pristine W(110), reaction Hf(NMe2)4 → C8H23HfN4* + H* (by C-H scission; Hf(NMe2)4 = tetrakis(dimethylamido)hafnium) at a full inhibitor layer of CF3C2H4SH (bound by CF3C2H4SH → C3H4SF3* + ½ H2; 6.1 per nm²), less one molecule per cell,, 1.48 nm² slab cell, gas phase at 10 Pa by transition-state theory on rev-vdW-DF2//r2SCAN+rVV10 (remark: not checked against measurements; the reference layer relaxed to a lower form; with estimated vibrations) → Arrhenius E<sub>a</sub> of the reaction from the adsorbed state at 250 °C 2.56 eV, lg(k/s⁻¹) for the reaction starting from the adsorbed state, 250 °C -16.2, log k<sub>b</sub> (base 10, backward reaction, s⁻¹) at 250 °C -3.1, log10 of the probability of reaction per gas-surface collision at 250 °C -31.6